Relaxed structures from a DFT study of these cases:
- an O vacancy with added F near the interface of amorphous ZrO2 on amorphous SiO2
- an O vacancy near the interface of amorphous ZrO2 on amorphous SiO2

They can include metastable forms and reference structures, such as a clean host or a free molecule. Learned potentials proposed many of the starting structures, and made any amorphous part.

A periodic cell (FO149Si35Zr40, charge +1), relaxed in r2SCAN:
225
Lattice="11 0 0 0 11 0 0 0 24.5741" pbc="T T T"
O 7.048 3.668 0.13
Zr 8.059 7.363 0.107
Si 8.021 2.349 0.205
Zr 3.255 10.746 0.253
O 0.755 8.64 0.485
O 1.212 3.284 0.573
O 7.057 1.218 0.933
Zr 4.341 7.589 0.924
O 9.34 2.79 1.079
Zr 10.625 4.674 1.168
O 1.554 0.261 1.33
O 8.739 5.763 1.347
O 6.264 8.005 1.286
Zr 10.768 10.264 1.281
O 9.036 8.681 1.469
Zr 7.293 10.069 1.535
O 3.95 0.85 1.889
O 3.347 9.226 1.951
O 9.093 0.154 2.051
Zr 2.238 2.148 2.107
O 0.578 5.979 2.381
O 4.175 3.319 2.457
O 3.427 6.682 2.505
Zr 5.684 1.928 2.664
O 5.839 10.791 2.939
O 7.41 2.967 2.961
Zr 7.823 4.96 3.02
O 0.229 9.122 3.025
O 0.279 1.689 3.062
Zr 9.315 1.936 3.162
O 9.808 4.187 3.245
Zr 1.696 7.677 3.292
O 7.616 9.223 3.416
O 1.758 3.685 3.459
O 5.885 5.44 3.531
Zr 3.856 4.975 3.649
Zr 9.392 8.303 3.583
Zr 3.694 10.472 3.553
O 2.623 1.108 4.018
O 8.265 6.628 4.143
Zr 0.331 5.093 4.431
O 8.272 0.634 4.463
O 10.93 7.164 4.65
O 2.728 8.823 4.592
O 5.473 1.705 4.651
O 2.204 6.047 4.686
Zr 6.7 10.217 4.918
Zr 1.165 2.108 5.071
O 10.003 2.454 5.286
O 4.696 10.251 5.261
O 3.894 3.915 5.4
O 7.538 4.405 5.377
Zr 6.576 6.292 5.503
O 6.189 8.267 5.472
O 9.308 9.021 5.545
O 0.315 0.247 5.663
O 4.539 6.326 5.702
O 1.269 3.977 5.927
Zr 9.274 0.432 6.202
O 10.136 5.337 6.179
Zr 4.187 8.42 6.229
Zr 4.507 2.199 6.335
Zr 8.91 3.72 6.594
Zr 9.889 7.333 6.603
O 2.458 1.672 6.716
Zr 2.806 5.241 6.698
O 7.381 10.675 6.805
O 7.935 6.654 7.095
Zr 1.022 10.155 7.161
O 8.448 1.881 7.318
O 2.946 9.827 7.277
O 0.605 8.151 7.377
O 4.941 0.611 7.582
O 5.992 2.893 7.641
O 3.208 7.083 7.646
O 10.024 10.431 7.892
O 3.444 3.75 8.04
O 5.12 8.819 7.992
O 0.078 2.959 8.228
O 1.286 5.543 8.197
Zr 6.825 0.978 8.327
O 5.669 5.751 8.484
O 8.833 4.292 8.585
Zr 1.914 2.279 8.652
O 1.287 0.287 8.841
O 9.821 6.709 9.017
Zr 3.948 10.498 9.006
Zr 7.704 6.041 9.116
Zr 1.73 7.386 9.12
Zr 5.17 3.876 9.314
Zr 10.823 4.62 9.3
Zr 4.844 7.464 9.414
O 3.534 1.499 9.662
O 3.153 8.738 9.74
O 6.039 10.516 9.686
O 8.486 1.013 9.796
O 6.894 7.747 9.791
Zr 10.266 10.743 9.873
O 0.415 8.858 10.025
O 6.062 2.163 10.191
O 3.336 6.202 10.188
O 6.917 4.52 10.298
O 1.423 3.606 10.46
Zr 8.059 2.848 10.701
O 0.794 6.251 10.801
O 9.04 9.288 10.806
Zr 10.177 7.55 10.894
O 9.858 3.794 11.033
Zr 7.015 9.464 11.037
O 10.983 1.026 11.146
O 4.085 3.81 11.129
F 8.514 6.341 11.18
O 5.141 8.39 11.431
O 3.94 10.709 11.46
Zr 4.264 1.784 11.611
Zr 2.577 5.111 11.663
Zr 0.26 2.709 12.073
Si 4.18 9.364 12.311
O 7.27 10.867 12.39
O 2.425 2.053 12.527
O 8.03 2.362 12.596
O 2.851 8.712 12.982
O 5.535 1.711 13.108
O 9.959 7.285 13.074
Si 7.071 1.216 13.249
O 3.488 5.948 13.245
O 1.027 4.41 13.259
O 7.379 8.223 13.266
O 5.135 9.711 13.615
O 0.341 1.881 13.922
Si 8.49 7.261 13.942
Si 1.894 1.499 13.987
O 2.126 10.926 14.063
O 7.858 5.846 14.329
Si 6.15 8.698 14.338
Si 2.238 9.372 14.339
O 9.704 4.109 14.51
O 0.752 8.774 14.532
Si 4.346 6.045 14.598
O 5.409 7.305 14.639
Si 10.772 7.546 14.587
Si 0.279 4.567 14.715
O 7.472 0.956 14.791
O 5.091 4.61 14.795
O 0.434 6.178 15.017
O 2.784 2.235 15.091
O 9.311 7.864 15.239
Si 8.44 4.696 15.356
O 7.001 9.449 15.491
O 3.12 9.14 15.66
O 7.224 3.77 15.902
O 3.495 6.263 15.976
Si 7.688 10.882 15.958
O 0.751 3.887 16.094
Si 5.605 3.865 16.148
O 4.955 2.4 16.44
O 9.254 10.91 16.408
Si 3.398 1.959 16.559
O 9.143 5.366 16.637
O 3.06 0.437 16.955
O 0.324 1.422 17.068
Si 3.347 9.865 17.099
O 6.942 0.297 17.322
Si 0.928 2.916 17.379
O 5.079 4.759 17.416
Si 4.194 6.133 17.441
Si 10.007 0.656 17.648
O 2.534 2.842 17.613
O 4.861 9.826 17.561
O 5.278 7.293 17.736
Si 8.953 5.704 18.199
O 2.47 9.041 18.167
Si 6.145 10.343 18.336
O 9.153 1.822 18.419
O 7.632 6.545 18.392
O 3.061 6.404 18.57
O 0.19 3.432 18.733
O 10.222 6.56 18.688
Si 6.444 7.481 18.839
O 6.959 9.01 18.765
O 10.337 10.56 18.795
O 8.746 4.345 19.031
Si 9.697 3.081 19.298
Si 2.633 7.837 19.252
O 5.859 0.191 19.671
O 1.219 7.649 19.942
Si 10.684 7.236 20.077
O 5.965 7.064 20.332
Si 9.833 10.189 20.297
O 3.703 8.314 20.387
O 9.844 8.58 20.429
O 8.338 10.728 20.59
Si 6.922 0.459 20.858
O 9.625 2.803 20.902
O 7.137 2.044 20.999
O 10.486 6.147 21.27
Si 4.755 7.498 21.324
O 10.84 10.902 21.353
Si 8.295 2.798 21.839
O 3.951 6.227 21.916
O 7.761 4.273 22.229
O 6.254 10.918 22.219
O 5.404 8.435 22.5
O 1.06 7.493 22.745
Si 0.379 0.321 22.809
O 0.95 1.856 22.814
Si 10.693 6.565 22.827
O 2.574 4.087 22.976
O 5.178 4.174 22.95
Si 3.858 5.108 23.102
O 1.675 10.266 23.133
Si 6.102 9.705 23.243
O 8.502 2.007 23.256
O 9.45 7.448 23.316
Si 6.672 4.592 23.398
Si 1.942 2.788 23.722
Si 1.586 8.654 23.698
O 6.752 6.134 23.797
O 10.838 5.349 23.891
O 10.38 0.003 24.012
O 7.497 9.354 24.002
O 3.165 8.615 24.061
O 3.066 1.773 24.314
O 3.886 5.907 24.504
O 5.223 10.207 24.53

A periodic cell (FO149Si35Zr40, net moment 1 μB), relaxed in r2SCAN:
225
Lattice="11 0 0 0 11 0 0 0 24.5741" pbc="T T T"
O 7.042 3.695 0.085
Zr 8.066 7.359 0.105
Si 8.006 2.377 0.202
Zr 3.288 10.774 0.246
O 1.251 3.285 0.546
O 0.765 8.702 0.464
O 7.051 1.251 0.94
Zr 4.341 7.595 0.917
O 9.324 2.801 1.077
Zr 10.63 4.652 1.16
O 6.264 7.995 1.235
O 1.586 0.313 1.266
Zr 10.795 10.341 1.264
O 8.737 5.828 1.429
O 9.045 8.732 1.388
Zr 7.267 10.085 1.492
O 3.975 0.876 1.885
O 3.362 9.248 1.937
O 9.076 0.148 2.028
Zr 2.275 2.171 2.1
O 0.625 5.961 2.281
O 4.224 3.352 2.493
O 3.455 6.684 2.502
Zr 5.697 1.946 2.728
O 0.254 1.676 2.995
O 7.406 3.029 2.983
O 0.24 9.179 2.976
O 5.828 10.786 2.952
Zr 9.283 1.935 3.141
O 9.833 4.16 3.243
Zr 7.906 5.011 3.154
Zr 1.69 7.678 3.265
O 7.538 9.136 3.313
O 1.773 3.671 3.432
Zr 9.381 8.347 3.442
O 5.957 5.476 3.638
Zr 3.705 10.47 3.56
Zr 3.941 5.023 3.701
O 2.586 1.071 3.979
Zr 0.422 5.084 4.342
O 8.351 6.673 4.325
O 8.183 0.626 4.396
O 10.938 7.196 4.481
O 2.741 8.817 4.588
O 5.409 1.7 4.686
O 2.256 6.044 4.699
Zr 6.705 10.133 4.885
Zr 1.115 2.085 5.011
O 9.956 2.342 5.253
O 4.7 10.214 5.289
O 3.892 3.879 5.405
O 9.225 9.148 5.365
O 7.618 4.412 5.491
O 6.193 8.212 5.52
O 0.282 0.206 5.645
Zr 6.571 6.232 5.658
O 4.534 6.309 5.666
O 1.282 3.894 5.927
Zr 9.208 0.401 6.134
O 10.177 5.341 6.087
Zr 4.182 8.385 6.226
Zr 9.85 7.36 6.275
Zr 4.459 2.175 6.396
Zr 9.067 3.678 6.62
O 2.417 1.587 6.712
Zr 2.752 5.187 6.654
O 7.301 10.687 6.772
O 8.063 6.773 7.131
Zr 0.922 10.183 7.19
O 8.405 1.867 7.286
O 0.466 8.126 7.257
O 2.824 9.672 7.462
O 4.885 0.55 7.648
O 3.21 7.022 7.584
O 5.917 2.878 7.691
O 9.896 10.364 7.827
O 3.417 3.693 8.049
O 5.126 8.744 8.023
O 1.217 5.563 8.142
O 0.04 3.037 8.203
Zr 6.784 0.988 8.317
O 5.789 5.756 8.26
Zr 1.862 2.265 8.598
O 8.836 4.276 8.584
O 1.005 0.399 8.798
Zr 1.712 7.447 8.876
Zr 7.757 6.015 9.019
Zr 3.997 10.369 9.081
Zr 5.097 3.992 9.361
Zr 10.84 4.653 9.394
Zr 4.915 7.371 9.468
O 9.703 6.491 9.615
O 3.379 1.329 9.666
O 6.078 10.454 9.735
O 8.436 1.078 9.778
O 3.206 8.514 9.818
O 0.458 8.944 9.83
Zr 10.145 10.801 9.813
O 6.966 7.579 9.998
O 3.761 5.804 10.072
O 5.984 2.204 10.191
O 6.894 4.616 10.336
O 1.396 3.584 10.472
O 1.093 6.318 10.638
Zr 7.98 2.892 10.715
O 9.076 9.266 10.832
Zr 10.488 7.735 11.038
O 9.822 3.762 11.074
Zr 7.043 9.395 11.115
O 10.879 0.949 11.205
O 4.018 3.668 11.196
O 3.874 10.587 11.437
O 5.135 8.328 11.485
Zr 4.198 1.685 11.572
Zr 2.602 5.093 11.608
Zr 0.244 2.644 12.069
F 8.925 6.566 12.356
Si 4.165 9.301 12.361
O 7.344 10.859 12.387
O 2.365 1.904 12.536
O 7.905 2.401 12.604
O 0.265 7.772 12.835
O 5.462 1.585 13.082
Si 7.019 1.188 13.236
O 0.987 4.37 13.207
O 3.477 5.914 13.217
O 7.263 8.194 13.247
O 2.9 8.689 13.171
O 5.173 9.755 13.593
Si 8.334 7.106 13.774
O 0.293 1.884 13.946
Si 1.83 1.429 14.018
O 1.966 10.854 14.183
Si 0.069 7.576 14.409
Si 6.106 8.701 14.361
O 9.613 4.152 14.474
O 7.685 5.863 14.516
Si 2.323 9.351 14.548
Si 4.306 6.04 14.585
O 5.332 7.323 14.63
O 9.464 7.827 14.639
Si 0.219 4.545 14.654
O 7.42 0.939 14.784
O 5.076 4.621 14.815
O 0.39 6.121 14.969
O 2.759 2.168 15.094
O 1.003 8.645 15.147
Si 8.398 4.694 15.418
O 6.994 9.413 15.514
O 3.424 9.303 15.73
O 0.669 3.833 16.027
O 7.2 3.752 15.982
O 3.45 6.274 15.96
Si 7.635 10.878 15.96
Si 5.579 3.89 16.18
O 9.189 10.915 16.44
O 4.914 2.437 16.468
Si 3.362 1.989 16.579
O 9.158 5.347 16.674
O 3.066 0.497 17.089
O 0.291 1.412 17.085
Si 3.368 9.931 17.22
O 6.835 0.308 17.288
Si 0.874 2.927 17.341
O 5.053 4.806 17.43
Si 4.182 6.188 17.414
O 2.479 2.91 17.582
Si 9.974 0.651 17.665
O 5.285 7.349 17.654
O 4.778 9.848 17.915
O 2.377 9.057 18.142
Si 8.923 5.701 18.225
O 9.128 1.816 18.45
O 7.591 6.538 18.364
Si 6.173 10.381 18.415
O 3.074 6.461 18.562
O 0.142 3.468 18.689
O 10.172 6.575 18.721
O 7.023 9.036 18.735
Si 6.433 7.525 18.784
O 10.303 10.545 18.799
O 8.703 4.346 19.064
Si 2.594 7.875 19.241
Si 9.679 3.093 19.302
O 5.958 0.248 19.736
O 1.198 7.636 19.942
Si 10.665 7.239 20.101
O 5.915 7.126 20.267
Si 9.859 10.197 20.324
O 3.649 8.372 20.381
O 9.848 8.59 20.471
O 8.387 10.751 20.685
Si 6.989 0.515 20.933
O 9.679 2.829 20.91
O 7.196 2.102 21.017
O 10.488 6.145 21.286
Si 4.727 7.558 21.287
O 10.914 10.921 21.319
Si 8.356 2.846 21.858
O 3.951 6.277 21.892
O 7.824 4.324 22.223
O 6.282 0.002 22.281
O 5.402 8.509 22.433
Si 0.432 0.344 22.785
O 1.006 1.876 22.779
Si 10.706 6.566 22.841
O 1.076 7.493 22.758
O 2.606 4.109 22.945
O 5.209 4.217 22.868
Si 3.882 5.139 23.064
O 1.716 10.281 23.103
Si 6.116 9.73 23.234
O 8.531 2.038 23.263
O 9.468 7.455 23.323
Si 6.692 4.625 23.358
Si 1.993 2.803 23.699
O 6.763 6.167 23.746
Si 1.605 8.678 23.687
O 10.83 5.33 23.876
O 10.413 0.044 23.971
O 3.186 8.627 24.049
O 7.509 9.349 23.966
O 3.133 1.792 24.265
O 3.919 5.916 24.475
O 5.261 10.209 24.547

A periodic cell (FO149Si35Zr40, net moment 1 μB), relaxed in r2SCAN:
225
Lattice="11 0 0 0 11 0 0 0 24.5741" pbc="T T T"
O 7.051 3.724 0.08
Zr 8.062 7.37 0.115
Si 7.998 2.396 0.2
Zr 3.31 10.796 0.212
O 1.253 3.283 0.544
O 0.783 8.747 0.534
O 7.022 1.283 0.925
Zr 4.34 7.607 0.898
O 9.314 2.815 1.084
O 1.625 0.325 1.236
Zr 10.633 4.639 1.169
O 6.26 7.999 1.218
Zr 10.799 10.426 1.349
O 9.046 8.761 1.377
O 8.736 5.89 1.514
Zr 7.251 10.102 1.475
O 3.981 0.898 1.878
O 3.377 9.264 1.925
O 9.008 0.164 2.017
Zr 2.242 2.143 2.106
O 0.667 5.9 2.294
O 4.163 3.384 2.529
O 3.461 6.702 2.489
Zr 5.669 1.974 2.729
O 0.186 1.474 2.944
O 7.385 3.047 3.001
O 0.21 9.18 2.996
O 5.837 10.801 2.954
Zr 9.256 1.92 3.151
O 9.824 4.156 3.244
Zr 7.892 5.026 3.22
Zr 1.675 7.698 3.233
O 7.512 9.103 3.289
Zr 9.342 8.296 3.393
O 1.581 3.527 3.452
Zr 3.733 10.466 3.541
Zr 3.966 5.077 3.72
O 5.959 5.493 3.704
O 2.558 1.03 3.963
O 8.176 0.615 4.404
Zr 0.382 5.037 4.379
O 8.356 6.669 4.377
O 10.929 7.157 4.422
O 2.746 8.782 4.543
O 2.197 6.018 4.644
O 5.358 1.712 4.667
Zr 6.711 10.08 4.888
Zr 1.137 2 5.065
O 10.007 2.347 5.231
O 9.218 9.134 5.306
O 4.709 10.182 5.272
O 3.858 3.884 5.39
O 7.647 4.417 5.531
O 6.169 8.155 5.535
O 0.297 0.161 5.739
O 4.462 6.296 5.659
Zr 6.528 6.186 5.795
O 1.251 3.9 5.89
Zr 9.216 0.366 6.131
O 10.178 5.347 6.076
Zr 9.818 7.357 6.246
Zr 4.144 8.379 6.232
Zr 4.463 2.195 6.408
O 2.431 1.637 6.696
Zr 9.108 3.648 6.674
Zr 2.755 5.177 6.683
O 7.291 10.668 6.755
O 8.074 6.811 7.145
O 0.453 8.042 7.194
O 8.408 1.847 7.25
Zr 0.843 10.091 7.321
O 2.796 9.691 7.444
O 4.882 0.554 7.627
O 3.219 7.003 7.616
O 5.934 2.877 7.682
O 9.797 10.32 7.833
O 3.43 3.7 8.026
O 5.111 8.754 7.999
O 0.025 3.081 8.135
O 1.217 5.538 8.113
O 5.841 5.76 8.138
Zr 6.783 0.979 8.309
Zr 1.834 2.27 8.62
O 8.82 4.259 8.607
O 0.91 0.489 8.779
Zr 1.674 7.436 8.923
Zr 7.789 6.044 9.031
Zr 4.002 10.354 9.062
Zr 5.112 3.991 9.364
Zr 10.849 4.66 9.404
Zr 4.898 7.351 9.433
O 9.747 6.509 9.539
O 3.359 1.296 9.64
O 0.47 9.055 9.623
O 6.068 10.463 9.72
O 8.418 1.126 9.757
O 3.2 8.498 9.81
Zr 10.095 10.768 9.846
O 6.935 7.577 9.965
O 3.842 5.748 10.066
O 5.974 2.207 10.178
O 6.874 4.643 10.317
O 1.39 3.511 10.436
O 1.137 6.208 10.641
Zr 7.978 2.911 10.701
O 9 9.229 10.773
Zr 10.542 7.787 10.984
O 9.835 3.738 11.07
Zr 7.018 9.385 11.119
O 4.008 3.623 11.175
O 10.826 0.88 11.275
O 3.877 10.556 11.422
O 5.119 8.285 11.46
Zr 4.206 1.65 11.552
Zr 2.61 5.053 11.614
Zr 0.242 2.595 12.062
F 8.991 6.521 12.321
Si 4.176 9.271 12.345
O 7.389 10.868 12.359
O 2.369 1.866 12.52
O 7.891 2.423 12.593
O 0.333 7.849 12.786
O 5.468 1.553 13.062
Si 7.035 1.184 13.214
O 1.019 4.328 13.181
O 3.49 5.903 13.204
O 7.294 8.164 13.203
O 2.931 8.676 13.188
O 5.223 9.729 13.545
Si 8.384 7.084 13.715
Si 1.848 1.416 14.015
O 0.312 1.875 13.956
O 1.987 10.844 14.2
Si 0.109 7.589 14.347
Si 6.148 8.675 14.326
O 9.637 4.138 14.467
O 7.723 5.86 14.482
Si 0.245 4.535 14.623
Si 4.326 6.034 14.567
O 5.36 7.31 14.607
O 9.503 7.826 14.576
Si 2.349 9.341 14.559
O 7.444 0.931 14.762
O 5.094 4.615 14.803
O 0.416 6.118 14.883
O 2.783 2.168 15.08
O 1.034 8.622 15.149
Si 8.424 4.699 15.401
O 7.031 9.395 15.477
O 3.455 9.303 15.738
O 3.473 6.279 15.944
Si 7.647 10.867 15.936
O 7.223 3.764 15.974
O 0.693 3.853 16.015
Si 5.601 3.896 16.171
O 4.931 2.446 16.465
O 9.19 10.909 16.453
Si 3.38 1.995 16.569
O 9.176 5.367 16.656
O 3.086 0.502 17.083
O 0.292 1.422 17.07
O 6.809 0.293 17.243
Si 3.374 9.935 17.225
Si 0.883 2.936 17.324
O 5.074 4.816 17.419
Si 4.205 6.199 17.397
O 2.488 2.911 17.57
O 5.314 7.356 17.634
Si 9.982 0.657 17.664
O 4.766 9.84 17.957
O 2.365 9.066 18.137
Si 8.943 5.709 18.211
O 9.13 1.82 18.446
O 7.621 6.559 18.366
Si 6.174 10.388 18.4
O 3.096 6.478 18.544
O 0.148 3.473 18.674
O 10.199 6.564 18.726
O 7.035 9.051 18.726
Si 6.452 7.537 18.773
O 10.329 10.568 18.814
O 8.709 4.352 19.042
Si 2.603 7.883 19.231
Si 9.684 3.1 19.289
O 5.979 0.279 19.709
O 1.22 7.622 19.956
Si 10.683 7.237 20.104
O 5.924 7.14 20.254
Si 9.867 10.202 20.329
O 3.658 8.385 20.37
O 9.868 8.594 20.462
O 8.389 10.747 20.677
Si 6.997 0.522 20.918
O 9.684 2.845 20.901
O 7.204 2.107 21.02
O 10.5 6.156 21.301
Si 4.732 7.564 21.272
O 10.89 10.922 21.358
Si 8.363 2.86 21.852
O 3.953 6.281 21.873
O 7.823 4.337 22.21
O 6.277 10.998 22.257
O 5.4 8.506 22.432
Si 0.414 0.355 22.819
O 0.99 1.887 22.789
O 1.058 7.507 22.815
O 2.597 4.124 22.94
O 5.208 4.228 22.864
Si 10.688 6.585 22.857
Si 3.88 5.149 23.05
O 1.701 10.293 23.125
Si 6.124 9.73 23.217
O 8.539 2.06 23.264
Si 6.693 4.64 23.346
O 9.449 7.478 23.317
Si 1.996 2.81 23.69
O 6.769 6.18 23.739
Si 1.587 8.701 23.735
O 10.78 5.349 23.904
O 10.417 0.067 24.028
O 3.181 8.648 24.045
O 7.513 9.355 23.956
O 3.149 1.798 24.222
O 3.913 5.93 24.459
O 5.277 10.217 24.536

A periodic cell (FO149Si35Zr40, net moment 1 μB), relaxed in r2SCAN:
225
Lattice="11 0 0 0 11 0 0 0 24.5741" pbc="T T T"
O 7.061 3.665 0.145
Zr 8.091 7.356 0.139
Si 8.044 2.348 0.224
Zr 3.287 10.727 0.261
O 0.786 8.626 0.493
O 1.252 3.269 0.56
O 7.08 1.205 0.922
Zr 4.37 7.571 0.939
O 9.362 2.782 1.099
Zr 10.658 4.647 1.171
O 1.577 0.247 1.315
O 8.771 5.733 1.333
O 6.292 8 1.309
Zr 10.792 10.249 1.292
O 9.062 8.669 1.482
Zr 7.311 10.054 1.547
O 3.972 0.831 1.892
O 3.382 9.215 1.943
O 9.112 0.139 2.046
Zr 2.261 2.13 2.107
O 0.603 5.953 2.368
O 4.191 3.294 2.452
O 3.44 6.668 2.503
Zr 5.697 1.909 2.683
O 5.855 10.773 2.942
O 0.293 1.658 3.049
O 7.429 2.937 2.961
Zr 7.843 4.933 3.003
O 0.249 9.113 3.033
Zr 9.331 1.912 3.175
O 9.826 4.165 3.245
Zr 1.7 7.65 3.305
O 1.768 3.664 3.434
O 7.633 9.208 3.419
O 5.899 5.407 3.489
Zr 3.87 4.955 3.646
Zr 9.413 8.293 3.619
Zr 3.712 10.449 3.56
O 2.63 1.079 4.005
O 8.269 6.609 4.106
Zr 0.34 5.069 4.431
O 8.279 0.604 4.461
O 10.951 7.133 4.635
O 2.754 8.797 4.584
O 5.481 1.683 4.66
O 2.217 6.016 4.677
Zr 6.706 10.194 4.923
Zr 1.172 2.073 5.064
O 10.011 2.417 5.271
O 4.704 10.238 5.273
O 3.906 3.87 5.376
O 7.549 4.382 5.354
Zr 6.586 6.269 5.469
O 6.184 8.246 5.451
O 9.308 8.993 5.558
O 0.321 0.214 5.65
O 4.553 6.29 5.659
O 1.279 3.941 5.897
Zr 9.281 0.377 6.203
O 10.122 5.302 6.162
Zr 4.203 8.392 6.242
Zr 4.512 2.17 6.361
Zr 8.909 3.671 6.583
O 2.461 1.63 6.699
Zr 2.827 5.202 6.679
Zr 9.901 7.281 6.663
O 7.376 10.637 6.81
O 7.897 6.655 7.059
Zr 1.045 10.143 7.16
O 8.448 1.834 7.303
O 0.669 8.137 7.299
O 2.971 9.808 7.284
O 4.948 0.579 7.604
O 6.01 2.865 7.642
O 3.223 7.042 7.612
O 10.023 10.369 7.869
O 3.468 3.696 8.01
O 5.145 8.761 8.01
O 1.301 5.487 8.116
O 0.076 2.955 8.17
Zr 6.83 0.941 8.344
O 5.677 5.732 8.469
Zr 1.896 2.256 8.639
O 8.812 4.262 8.556
O 1.24 0.289 8.826
O 9.857 6.701 8.814
Zr 1.701 7.338 9.045
Zr 3.967 10.446 9.034
Zr 7.744 6.044 9.068
Zr 5.182 3.87 9.313
Zr 10.798 4.623 9.256
Zr 4.836 7.416 9.445
O 3.511 1.443 9.652
O 3.128 8.684 9.707
O 6.037 10.468 9.721
O 8.49 0.997 9.785
O 6.89 7.644 9.919
O 0.405 8.821 9.943
Zr 10.235 10.682 9.859
O 3.332 6.142 10.15
O 6.048 2.139 10.178
O 6.923 4.514 10.287
O 1.433 3.533 10.418
O 0.778 6.137 10.636
Zr 8.04 2.833 10.7
O 9.013 9.227 10.792
O 9.883 3.659 10.957
F 8.811 6.115 11.001
Zr 10.282 7.581 11.034
O 4.062 3.773 11.114
Zr 6.999 9.408 11.108
O 10.991 0.895 11.175
O 5.062 8.372 11.445
O 3.862 10.675 11.462
Zr 4.232 1.753 11.593
Zr 2.521 5.074 11.615
Zr 0.272 2.615 12.025
Si 4.138 9.36 12.351
O 7.325 10.887 12.36
O 2.41 1.996 12.548
O 7.992 2.391 12.605
O 0.141 7.782 12.785
O 5.515 1.672 13.08
Si 7.06 1.211 13.232
O 0.935 4.375 13.174
O 3.41 5.908 13.215
O 7.253 8.232 13.205
O 2.883 8.718 13.155
O 5.163 9.776 13.581
Si 8.42 7.196 13.722
O 0.307 1.866 13.911
Si 1.857 1.475 14.017
O 2.063 10.908 14.172
Si 6.096 8.702 14.332
Si 0.014 7.641 14.385
O 9.585 4.171 14.458
O 7.714 5.95 14.471
Si 2.336 9.387 14.54
Si 0.18 4.587 14.623
Si 4.266 6.059 14.562
O 5.301 7.334 14.582
O 9.444 7.956 14.734
O 7.443 0.931 14.778
O 5.033 4.639 14.797
O 0.348 6.169 14.913
O 2.749 2.236 15.105
O 0.989 8.701 15.082
Si 8.376 4.759 15.378
O 6.966 9.411 15.504
O 3.405 9.31 15.753
O 7.175 3.813 15.938
O 3.427 6.311 15.948
O 0.651 3.876 15.996
Si 7.616 10.867 15.958
Si 5.558 3.931 16.163
O 4.895 2.481 16.487
O 9.159 10.902 16.477
Si 3.343 2.03 16.59
O 9.137 5.376 16.655
O 3.046 0.526 17.073
O 0.246 1.451 17.064
Si 3.343 9.96 17.236
O 6.786 0.319 17.262
Si 0.835 2.967 17.314
O 5.046 4.857 17.412
Si 4.168 6.233 17.395
O 2.437 2.937 17.586
O 5.266 7.401 17.635
Si 9.954 0.669 17.674
O 4.732 9.895 17.981
Si 8.895 5.72 18.204
O 2.353 9.089 18.169
O 7.576 6.58 18.34
Si 6.15 10.418 18.423
O 9.098 1.825 18.465
O 3.068 6.494 18.555
O 0.093 3.509 18.657
O 10.151 6.57 18.726
O 6.999 9.071 18.743
Si 6.414 7.558 18.768
O 10.326 10.582 18.818
O 8.651 4.365 19.043
Si 9.64 3.122 19.289
Si 2.579 7.894 19.253
O 5.98 0.299 19.743
O 1.18 7.634 19.944
Si 10.647 7.238 20.1
O 5.895 7.136 20.247
Si 9.869 10.204 20.331
O 3.623 8.362 20.42
O 9.832 8.595 20.463
O 8.406 10.779 20.695
O 9.665 2.875 20.903
Si 7.004 0.53 20.952
O 7.193 2.118 21.075
O 10.474 6.145 21.291
Si 4.727 7.546 21.296
O 10.925 10.89 21.352
Si 8.369 2.869 21.884
O 3.98 6.249 21.912
O 7.835 4.339 22.289
O 6.307 10.975 22.29
O 5.426 8.483 22.444
Si 0.432 0.307 22.821
O 0.998 1.843 22.814
Si 10.715 6.551 22.845
O 1.083 7.478 22.751
O 5.224 4.193 22.928
O 2.622 4.074 22.962
Si 3.893 5.116 23.089
O 1.722 10.247 23.145
Si 6.133 9.709 23.25
O 8.579 2.05 23.281
O 9.479 7.436 23.345
Si 6.699 4.615 23.428
Si 1.993 2.776 23.717
Si 1.62 8.633 23.709
O 6.741 6.152 23.844
O 10.871 5.325 23.89
O 7.521 9.332 24.003
O 10.418 10.984 24.008
O 3.2 8.585 24.063
O 3.113 1.756 24.304
O 3.907 5.894 24.5
O 5.252 10.179 24.544
